Calculated properties

formula & space group & case & method & remark & calculated band gap [eV] \\
\hline
CuLuO$_2$ & No. 166 & - & AM05 & - & 2.32 \\
SiP2O7 & P63/m & +2% biaxial strain in the (0001) plane & HSE06@PBE & - & 7.95 \\
Au$_3$Co & No. 139 & - & HISS & not the ground state & 0.00 \\
Li$_3$O$_{12}$RbTa$_4$ & No. 204 & - & DD-r2SCANH & - & 4.81 \\
BaBi$_2$Ca$_4$P$_2$Sr & No. 99 & P4mm site ordering, fraction of unlike pairs = 0% & HSEsol & - & 1.43 \\
Li9BiSb2 & Immm & +1.5% biaxial strain in the (001) plane & GW (G0W0@r2SCAN) & doubtful: the k-mesh, or the interpolation on it, may be too coarse & 1.02 \\
Au$_5$Ir$_3$ & No. 123 & same cell size and shape as Ir$_3$Rh$_5$ & HSE & - & 0.00 \\
B$_3$Ga$_2$N$_5$ & No. 8 & -1.5% biaxial strain parallel to (010) & GW (G0W0@r2SCAN) & - & 4.49 \\